{"compound": "NaTePO₅", "space_group": "P1̄", "method": "HSE06", "median photon energy of the optical transitions [eV]": 11.11}
{"compound": "AgSbSe", "space_group": "Pnma", "method": "mBJ", "median photon energy of the optical transitions [eV]": 3.151}
{"compound": "NaTeAsO₅", "space_group": "P1̄", "method": "HSE06", "median photon energy of the optical transitions [eV]": 9.899}
{"compound": "Y₃BiMo₄N₁₂", "space_group": "C2", "method": "HSE06", "median photon energy of the optical transitions [eV]": 5.503}
{"compound": "Hg₂SiGeO₆", "space_group": "R3̄", "method": "M08-HX", "median photon energy of the optical transitions [eV]": 14.85}
{"compound": "RhAsP", "space_group": "P2₁/c", "method": "HSE06", "median photon energy of the optical transitions [eV]": 4.000}
{"compound": "Cu₄Zn₂SiGeSe₈", "space_group": "Amm2", "method": "MVS", "median photon energy of the optical transitions [eV]": 5.281}
{"compound": "Na₃TeF", "space_group": "Pm3̄m", "method": "r2SCAN", "median photon energy of the optical transitions [eV]": 6.020}
{"compound": "BaSrBi₂Cu₂S₆", "space_group": "Amm2", "method": "optPBE-vdW", "median photon energy of the optical transitions [eV]": 4.132}
{"compound": "ZnHfN₂", "space_group": "Fdd2", "method": "r2SCANh", "median photon energy of the optical transitions [eV]": 7.276}
{"compound": "IrBiSe", "space_group": "P213", "method": "r2SCAN", "median photon energy of the optical transitions [eV]": 2.800}
{"compound": "Mg2TeSe", "space_group": "P4/mmm", "method": "LDA", "median photon energy of the optical transitions [eV]": 4.623}
{"compound": "Si8P7N", "space_group": "Cm", "method": "r2SCAN0", "median photon energy of the optical transitions [eV]": 5.697}
{"compound": "Ba3PdO4", "space_group": "I4/mmm", "method": "HSE06", "median photon energy of the optical transitions [eV]": 8.581}
{"compound": "Sn₃Pb₃O₈", "space_group": "Pm", "method": "PBEsol", "median photon energy of the optical transitions [eV]": 4.100, "ΔH_mix relative to Pb₃O₄ (Pbam) and Sn₃O₄ (Pbam) [meV atom⁻¹]": 156.2}
{"compound": "Cs3TlK4S4", "space_group": "Pm", "method": "HSE06", "median photon energy of the optical transitions [eV]": 6.242}
{"compound": "CsTlK₂S₂", "space_group": "Pmn2₁", "method": "MN12-SX", "median photon energy of the optical transitions [eV]": 5.338}
{"compound": "LiCu3TiTe4", "space_group": "P-43m", "method": "HSE06", "median photon energy of the optical transitions [eV]": 4.681}
{"compound": "ordered Sc₀.₂₅Ga₀.₇₅N", "space_group": "P4̄3m", "method": "HSE06", "median photon energy of the optical transitions [eV]": 8.033, "ΔH_mix relative to ScN (F4̄3m) and GaN (F4̄3m) [meV atom⁻¹]": 64.63}
{"compound": "Sr₈SnPbO₁₂", "space_group": "R3̄", "method": "r2SCAN", "median photon energy of the optical transitions [eV]": 8.701, "ΔH_mix relative to Sr₄SnO₆ (R3̄c) and Sr₄PbO₆ (R3̄c) [meV atom⁻¹]": 0.546}
{"compound": "ScIn₃Cr₂O₁₂", "space_group": "Amm2", "method": "r2SCAN", "median photon energy of the optical transitions [eV]": 5.537, "ΔH_mix relative to In₂CrO₆ (I4̄2m) and Sc₂CrO₆ (I4̄2m) [meV atom⁻¹]": 7.798}
{"compound": "ordered Sn₀.₅Ge₁.₅O₃", "space_group": "R3", "method": "r2SCANh", "median photon energy of the optical transitions [eV]": 8.564}
{"compound": "CuAgB₂C₈N₈", "space_group": "F4̄3m", "method": "r2SCAN", "median photon energy of the optical transitions [eV]": 7.925}
{"compound": "Sc₂InF₇", "space_group": "Cmmm", "method": "r2SCAN", "median photon energy of the optical transitions [eV]": 8.803}
{"compound": "Si₄As₃NO₂", "space_group": "P1", "method": "r2SCAN", "median photon energy of the optical transitions [eV]": 5.175}
{"compound": "Os2SiGe", "space_group": "P21", "method": "r2SCAN", "median photon energy of the optical transitions [eV]": 3.123, "ΔH_mix relative to OsGe (P213) and OsSi (P213) [meV atom⁻¹]": 12.85}
{"compound": "Sc₂CrO₆", "space_group": "I4̄2m", "method": "DD-r2SCANH", "median photon energy of the optical transitions [eV]": 7.818}
{"compound": "InSiO₃", "space_group": "P3̄1m", "method": "HSE06", "median photon energy of the optical transitions [eV]": 11.30}
{"compound": "MgBe₃Ge₄P₈", "space_group": "C2", "method": "GW (G0W0 from r2SCAN)", "median photon energy of the optical transitions [eV]": 5.404}
{"compound": "Ca₉Te₂SeC₉", "space_group": "P6̄2m", "method": "HSE06", "median photon energy of the optical transitions [eV]": 5.946}
{"compound": "Y₃ScO₆", "space_group": "R3̄", "method": "HSE06", "median photon energy of the optical transitions [eV]": 10.38}
{"compound": "delafossite CuGaO₂", "method": "PBEsol", "median photon energy of the optical transitions [eV]": 5.116}